Computed values

HSE06+D3 run on AsSeCl in P3m1, #156, under biaxial strain of +1.5% in the (0001) plane finished: lowest optical phonon frequency at Γ (imaginary shown as negative) = 76.70 cm⁻¹
optB86b-vdW run on CoIr₂ in P3̄m1, #164 finished: magnetization M = 0.5 μB per atom
r2SCAN run on Na₃HF₂ in P3̄m1, #164 finished: ΔHf = -2.1 eV per atom
PET-MAD-S 1.6+D3(BJ) (machine-learned potential) run on In₂PBi in I4̄2d, #122 finished: ΔHf = -0.2 eV per atom